Within DFT (r2SCAN), SnTiSe (space group P3m1) is found to have a density of states N(E) averaged over approximately E<sub>F</sub> ± 0.4 eV of 0.675 states/eV per atom.
Within revPBE+D3(BJ), AgTe<sub>3</sub> (space group Im-3m) (remark: doubtful) is found to have a density of states N(E) averaged over approximately E<sub>F</sub> ± 0.4 eV of 0.496 states/eV per atom.
Within r2SCAN+SOC, carbon-site nitrogen (next to 3 Nb and 3 Ta) in Nb<sub>2</sub>Ta<sub>2</sub>HfC<sub>5</sub> (space group Cm) (1 of 15 replaced) is found to have a density of states N(E) averaged over approximately E<sub>F</sub> ± 0.4 eV of 0.289 states/eV per atom.
Neutral antisite palladium on the selenium sublattice in palladium(II) selenide (space group P-3m1) (36 atoms per supercell) was studied in DFT-PBEsol, where its density of states N(E) averaged over approximately E<sub>F</sub> ± 0.4 eV equals 0.563 states/eV per atom.
A neutral niobium vacancy in Ru<sub>2</sub>NbTi (space group Fm-3m) (32 atoms per supercell) was studied in DFT-PBEsol, where its density of states N(E) averaged over approximately E<sub>F</sub> ± 0.4 eV equals 0.610 states/eV per atom.
A neutral Ti-on-Hf antisite in HfTi2 (space group P-3m1) (24-atom cell) was studied in DFT-PBE (remark: doubtful: the average over energy may be far from the value at the Fermi level itself, and can even change the other way), where its density of states N(E) averaged over approximately E<sub>F</sub> ± 0.4 eV equals 1.157 states/eV per atom.
Within DFT-PBEsol, a neutral nitrogen vacancy (next to 2 Ti and 4 Zr) in ordered Zr<sub>0.4</sub>Ti<sub>0.6</sub>N (space group C2/m) (30 atoms per supercell) is found to have a density of states N(E) averaged over approximately E<sub>F</sub> ± 0.4 eV of 0.414 states/eV per atom.
Co<sub>2</sub>FeMnB<sub>2</sub> (space group Fmm2) was studied in DFT (r2SCAN), where its density of states N(E) averaged over approximately E<sub>F</sub> ± 0.4 eV equals 0.695 states/eV per atom, its spin polarisation near the Fermi level equals -18.35 % and its largest single-site spin moment (m<sub>max</sub>) equals 2.325 μB.
ordered Ta<sub>0.5</sub>Nb<sub>0.5</sub>Si<sub>2</sub> (space group P2) was studied in MS2, where its density of states N(E) averaged over approximately E<sub>F</sub> ± 0.4 eV equals 0.292 states/eV per atom.
Within DFT-PBEsol, GaAlNP (space group Pmm2) (remark: doubtful) is found to have a density of states N(E) averaged over approximately E<sub>F</sub> ± 0.4 eV of 0.058 states/eV per atom.
Within DFT (r2SCAN), tin-site bismuth (site 1 of 2) in Sn<sub>2</sub>NiCu<sub>3</sub>Ag<sub>2</sub> (space group Amm2) (12.5% Bi substitution) is found to have a density of states N(E) averaged over approximately E<sub>F</sub> ± 0.4 eV of 0.362 states/eV per atom.
Nitrogen-site boron (next to 3 Ti and 3 Zr) in ordered Zr<sub>0.5</sub>Ti<sub>0.5</sub>N (space group R-3m) (1 of 16 replaced) was studied in DFT-PBE, where its density of states N(E) averaged over approximately E<sub>F</sub> ± 0.4 eV equals 0.365 states/eV per atom.
Within DFT-PBEsol, gallium-site zinc (site 2 of 3) in Ga<sub>2</sub>Zr (space group Cmmm) (12.5% Zn substitution) is found to have a density of states N(E) averaged over approximately E<sub>F</sub> ± 0.4 eV of 0.413 states/eV per atom.
Within MS2, a neutral nitrogen vacancy (site 2 of 2) in NbTaN (space group Cm) (27 atoms per supercell) is found to have a density of states N(E) averaged over approximately E<sub>F</sub> ± 0.4 eV of 0.456 states/eV per atom.
ordered Ge<sub>0.25</sub>Si<sub>0.75</sub> (space group R-3) was studied in TPSS, where its density of states N(E) averaged over approximately E<sub>F</sub> ± 0.4 eV equals 0.116 states/eV per atom.
TaZrBa<sub>2</sub>O<sub>6</sub> (space group Cmmm) was studied in DFT (r2SCAN), where its density of states N(E) averaged over approximately E<sub>F</sub> ± 0.4 eV equals 0.192 states/eV per atom.
Within LAK, AlNiCuAg (space group F-43m) is found to have a density of states N(E) averaged over approximately E<sub>F</sub> ± 0.4 eV of 0.408 states/eV per atom.
Within MS2, Ni<sub>4</sub>Pd<sub>2</sub>VHfGe<sub>4</sub> (space group I4mm) is found to have a density of states N(E) averaged over approximately E<sub>F</sub> ± 0.4 eV of 0.769 states/eV per atom.
A neutral Ti vacancy (site 2 of 2) in HfNbTi2O8 (space group Cmm2) (24-atom cell) was studied in DFT-PBEsol (remark: doubtful), where its density of states N(E) averaged over approximately E<sub>F</sub> ± 0.4 eV equals 0.355 states/eV per atom, its spin polarisation near the Fermi level equals -24.79 %, its total magnetization of the cell equals 1.079 μB and its largest single-site spin moment (m<sub>max</sub>) equals 0.200 μB.
S substituting for C in La3InC (space group Pm-3m) (25% S) was studied in DFT (r2SCAN), where its density of states N(E) averaged over approximately E<sub>F</sub> ± 0.4 eV equals 0.517 states/eV per atom.
Within DFT-PBEsol, a neutral H interstitial in TaNbCo6 (space group P-6m2) (24-atom cell) is found to have a density of states N(E) averaged over approximately E<sub>F</sub> ± 0.4 eV of 0.994 states/eV per atom.
Strontium-site potassium in RuHfSr<sub>2</sub>O<sub>6</sub> (space group I4/m) (1 of 6 replaced) was studied in DFT-PBEsol (remark: doubtful), where its density of states N(E) averaged over approximately E<sub>F</sub> ± 0.4 eV equals 0.271 states/eV per atom, its total magnetization of the cell equals 6.999 μB and its largest single-site spin moment (m<sub>max</sub>) equals 1.184 μB.
A neutral tellurium vacancy (next to 3 Sn) in SnTiS<sub>2</sub>Te<sub>2</sub> (space group P3m1) (24 atoms per supercell) was studied in r2SCAN+D3(BJ) (remark: doubtful), where its density of states N(E) averaged over approximately E<sub>F</sub> ± 0.4 eV equals 0.406 states/eV per atom.
A neutral aluminum vacancy (site 2 of 2) in Al<sub>6</sub>TiTa (space group P-6m2) (24 atoms per supercell) was studied in DFT-PBEsol, where its density of states N(E) averaged over approximately E<sub>F</sub> ± 0.4 eV equals 0.540 states/eV per atom.
Aluminum-site iron in CuAl (space group R-3m) (1 of 16 replaced) was studied in DFT-PBE, where its density of states N(E) averaged over approximately E<sub>F</sub> ± 0.4 eV equals 0.380 states/eV per atom, its spin polarisation near the Fermi level equals -13.70 %, its total magnetization of the cell equals 1.931 μB and its largest single-site spin moment (m<sub>max</sub>) equals 1.997 μB.
Within DFT-PBEsol, a neutral Si vacancy in C54 TiSi2 (space group Fddd) (36-atom cell) is found to have a density of states N(E) averaged over approximately E<sub>F</sub> ± 0.4 eV of 0.448 states/eV per atom.
Within r2SCAN+rVV10, a neutral H interstitial in Sn6Ge5Si (space group P1) (24-atom cell) (remark: doubtful) is found to have a density of states N(E) averaged over approximately E<sub>F</sub> ± 0.4 eV of 0.141 states/eV per atom.
Within WC, nickel-site cobalt in Ni<sub>3</sub>Sc (space group Pm-3m) (16.7% Co substitution) is found to have a density of states N(E) averaged over approximately E<sub>F</sub> ± 0.4 eV of 1.000 states/eV per atom, a spin polarisation near the Fermi level of -45.27 %, a total magnetization of the cell of 2.102 μB and a largest single-site spin moment (m<sub>max</sub>) of 1.110 μB.
Neutral interstitial copper in CuSi<sub>2</sub>P<sub>3</sub> (space group P3m1) (24 atoms per supercell) was studied in DFT-PBE, where its density of states N(E) averaged over approximately E<sub>F</sub> ± 0.4 eV equals 0.356 states/eV per atom.
Within PBE+D3(BJ), a neutral S-on-Ge antisite (next to 6 Se) in GeSSe (space group P-3m1) (54-atom cell) is found to have a density of states N(E) averaged over approximately E<sub>F</sub> ± 0.4 eV of 0.203 states/eV per atom.
A neutral nitrogen vacancy in Nb<sub>3</sub>TiC<sub>2</sub>N<sub>2</sub> (space group P-6m2) (32 atoms per supercell) was studied in DFT-PBE, where its density of states N(E) averaged over approximately E<sub>F</sub> ± 0.4 eV equals 0.432 states/eV per atom.
Within DFT-PBEsol, ordered Sn<sub>0.375</sub>Ge<sub>0.625</sub> (space group P-43m) is found to have a density of states N(E) averaged over approximately E<sub>F</sub> ± 0.4 eV of 0.077 states/eV per atom.